Simulation summary

Calculations on a (0 0 1) slab of HfNF in P-1 (10.6 Å thick layer) with DFT (PBE) yield a mean distance to the closest neighbouring atom of 2.055 Å, a distance between the top and bottom atomic planes of the slab of 10.06 Å and a smallest interatomic separation of 1.953 Å.

Calculations on CoFe in Cmmm with DFT-LDA yield an average DOS within approximately ±0.2 eV of the Fermi level of 0.862 states/eV per atom, a mean Fermi speed of 3.679 10⁵ m/s, a near-E$_{F}$ spin polarization of -65.23 % and a maximum atom-resolved spin moment of 2.703 Bohr magnetons. In experiments on CoFe (CuZn type, Pm-3m), the ordered moment is 3 μB (for Fe, ordered state).

Calculations on a (11-20) slab of In$_{2}$AlP$_{3}$ in P3m1 (4.1 Å thick layer) with HSE06@PBE yield an electron affinity χ of 3.4 eV.

With DFT (PBE), we obtain for the point defect Sc$_{Hf}$ (site 1 of 2) in ordered Hf$_{0.75}$Zr$_{0.25}$O$_{2}$ in Pmm2 (site fraction 1/6) a calculated largest eigenvalue gap in the neighborhood of the Fermi level of 4.429 eV and a calculated E$_{LUMO}$ − E$_{HOMO}$ of 0.000 eV.

With DFT (r2SCAN), we obtain for a (1 1 0) slab of L10 MnGa in P4/mmm (11.5 Å thick layer) a work function Φ of 4.5 eV.

With DFT (PBEsol), we obtain for Ag$_{2}$NiSn in P4/nmm an average DOS within approximately ±0.2 eV of the Fermi level of 0.416 states/eV per atom.

Calculations on a (0001) slab of A-type Lu$_{2}$O$_{3}$ (11.4 Å thick layer) with DFT (PBEsol) yield a calculated smallest valence-to-conduction band gap at the same k-point of 3.663 eV. When bulk Lu2O3 (Ia-3) is measured, the band gap is 5.5 eV.

Calculations on the point defect V$_{La}^{×}$ in FeB-type LaSi (32-site supercell) with DFT (PBEsol) (remark: doubtful: the average over energy may be far from the value at the Fermi level itself, and can even change the other way) yield an average DOS within approximately ±0.4 eV of the Fermi level of 0.798 states/eV per atom.

With DFT (r2SCAN), we obtain for CoRuSi4 in P4/mmm an average DOS within approximately ±0.4 eV of the Fermi level of 0.362 states/eV per atom.

Calculations on a (0 1 0) slab of Ti$_{2}$TaMo$_{3}$ in Cmmm (6.9 Å thick layer) with DFT (PBEsol) yield a mean distance to the closest neighbouring atom of 2.674 Å, a distance between the top and bottom atomic planes of the slab of 4.707 Å and a smallest interatomic separation of 2.646 Å.

Calculations on Ta2NbGe6 in C222 with PET-MAD-S 1.6 (machine-learned potential) yield a bulk modulus B$_{0}$ of 140 GPa.

With PBE+D3, we obtain for a (1 1 0) slab of zinc-blende AlAs (10.1 Å thick layer) an ionisation energy of 5.4 eV. In the lab, AlAs (F-43m) shows an ionisation energy of 6 eV.

Calculations on the point defect Sb$_{Te}$ (site 5 of 5) in ordered Mg$_{0.2}$Zn$_{0.8}$Te in Cm (site fraction 1/15) with DFT (PBEsol) yield a calculated largest eigenvalue gap in the neighborhood of the Fermi level of 0.964 eV and a calculated E$_{LUMO}$ − E$_{HOMO}$ of 0.000 eV.

Calculations on a (001)-oriented film of NbB (thickness ~8 Å, Ta replacing the outermost Nb atoms) with DFT (PBE) yield an average DOS within approximately ±0.2 eV of the Fermi level of 0.281 states/eV per atom.

With PET-OMAD-S (machine-learned potential), we obtain for Ge substituting for P in In4AsP3 in P-43m (1 in 12) an energy of substitution of 1.2 eV.

Calculations on a (0 1 0) slab of ZnGeN$_{2}$ in P2$_{1}$/c (6.4 Å thick layer) with DFT (PBEsol) yield a mean distance to the closest neighbouring atom of 1.841 Å, a distance between the top and bottom atomic planes of the slab of 4.888 Å and a smallest interatomic separation of 1.746 Å.